α-cristobalite SiO2(101) with 4.9 single silanols per nm², etch step (*O)3SiF + H2O(g) → (*O)2SiF(OH) + *OH (H2O breaking the Si-O back bond; biaxially strained by -4%), 1.50 nm² cell / RPBE//r2SCAN+rVV10 (remark: r2SCAN+rVV10 missed its lab check on barriers) / energy barrier from the adsorbed reactants to the transition state: 2.06 eV / transition state energy E_TS referenced to the free reactants: 1.70 eV / ΔE‡_rev: 1.53 eV